When Cd1 O4 Zn3 (P3m1) is calculated with PBE, the ΔE_f is -1.3 eV per atom.
We ran HSE06@PBE on Br2 Cd3 Cl2 F2 (Fmmm) (+2% uniaxial strain along [010], other dimensions held) and found that its calculated E_g (direct) is 3.440 eV.
When C2 Si1 W1 (P-4m2) is calculated with r2SCAN, the total DOS at the Fermi energy is 0.695 states/eV per atom and the average v_F is 4.061 10⁵ m/s.
When Mn1 S3 Sb1 (R-3) (-2.4% biaxial strain in the (0001) plane, other dimensions held) is calculated with r2SCAN+rVV10, the net magnetization is 0.0 μB/atom.